compound, system, theory, remark, result
α-cristobalite SiO2(101) with 4.9 × 10¹⁴ F atoms per cm², "ligand transfer F* + PCl3 → Cl* + PFCl2, which hands Cl to a top Si atom (originally bonded to 3 O and 1 F), 1.63 nm² cell", RPBE//r2SCAN+rVV10, r2SCAN+rVV10 missed its lab check on barriers, "activation barrier (from the adsorbed state) 2.23 eV; transition-state energy (relative to the separated reactants) 2.47 eV; reverse barrier (from the adsorbed products) 2.02 eV; overall barrier (largest rise from any state to a later one, desorption included) 2.47 eV"
(110) surface of silicon with every outermost atom terminated by a single hydrogen atom, "etch step (*Si)(*SiH)2Si(CH3) + HCl(g) → (*Si)(*SiH)SiCl(CH3) + *SiH2 (HCl breaking the Si-Si chain bond), 1.25 nm² cell", HSE06-D3(BJ)//r2SCAN+rVV10 with a ωB97M-V cluster correction, r2SCAN+rVV10 missed its lab check on barriers, activation barrier (from the adsorbed state) 1.91 eV; transition-state energy (relative to the separated reactants) 1.75 eV; reverse barrier 0.45 eV; overall barrier (largest rise from any state to a later one) 1.91 eV